Computed values

| Formula | Symmetry | Functional | Result |
|---|---|---|---|
| Fe6RhIr | P4/mmm | r²SCAN | magnitude of the Rh spin magnetic moment with spin-orbit coupling 0.98 μ_B; magnitude of the Ir spin magnetic moment with spin-orbit coupling 0.78 μ_B; total spin magnetization with SOC 19.10 μB per formula unit |
| Co₄Hf₃Si₄ | Immm | r²SCAN | magnitude of the Co spin magnetic moment with spin-orbit coupling 0.56 μ_B; total spin magnetization with SOC 1.88 μB per formula unit |
| VBi₃Na₄Se₈ | R3̄m | r2SCAN+rVV10 | magnitude of the V spin magnetic moment with spin-orbit coupling 1.95 μ_B; total spin magnetization with SOC 1.99 μB per formula unit |
| IrNiCaGe₂ | I4̄m2 | r²SCAN | magnitude of the Ni spin magnetic moment with spin-orbit coupling 0.29 μ_B; total spin magnetization with SOC 0.35 μB per formula unit |
| Na4PuSb3Te8 | R-3m | r2SCAN+rVV10 | magnitude of the Pu spin magnetic moment with spin-orbit coupling 4.77 μ_B |
| Np₂ZnK₃O₉ | P3̄m1 | r²SCAN | magnitude of the Np spin magnetic moment with spin-orbit coupling 0.47 μ_B |
| Sn₂Mg₃CuS₈ | Imm2 | r²SCAN | magnitude of the Cu spin magnetic moment with spin-orbit coupling 0.33 μ_B; total spin magnetization with SOC 0.98 μB per formula unit |
| CoPd2Sn4 | R-3m | r²SCAN | magnitude of the Co spin magnetic moment with spin-orbit coupling 1.14 μ_B |